Simulation summary

Calculations on ZnCl$_2$·3H$_2$O (space group #2) with r2SCAN+rVV10 yield an electrons per atom (filled shells, Zn 3d) of 10, a band centre from the valence band top (filled shells, Zn 3d) of -4.09 eV, an electrons per atom (filled shells, O 2p) of 5.1, a band centre from the valence band top (filled shells, O 2p) of -4.04 eV, an electrons per atom (filled shells, H 1s) of 0.4 and a band centre from the valence band top (filled shells, H 1s) of -6.88 eV.